Computed values

Within GGA-PBEsol, Zn2SnGeAsSb3 [P1, no. 1] (P = 1 GPa) is found to have a longest Sb–X distance (X = first-shell neighbor) of 2.806 angstrom and a (V − V0)/V0 of -1.781 %.
Ni6Pd2Sn3Sb [Pmm2, no. 25] (ε_[001] = +0.5%, uniaxial) was studied in r2SCAN meta-GGA, where its longest Sb–X distance (X = first-shell neighbor) equals 2.927 angstrom and its ⟨ε⊥⟩ equals -0.171 %.